Computed values

| Compound | Symmetry | Method | Result |
|---|---|---|---|
| C₁₄H₂F₁₀N₂O₂ | P2₁/c, No. 14 | r²SCAN+rVV10 | principal EFG component V_zz at the H site 3.01 ×10²¹ V/m²; asymmetry parameter of the electric field gradient at H 0.19; magnitude of e²qQ/h at the H site 0.208 MHz; highest nuclear quadrupole resonance frequency of hydrogen 0.166 MHz; principal EFG component V_zz at the O site -15.1 ×10²¹ V/m²; asymmetry parameter of the electric field gradient at O 0.21 |
| Zr₂RhPt₉ | P4/mmm, No. 123 | r2SCAN | shortest Zr–Pt bond length 2.79 Å; nearest-neighbour spacing d(Pt–Pt) 2.81 Å; shortest Rh–Pt bond length 2.81 Å |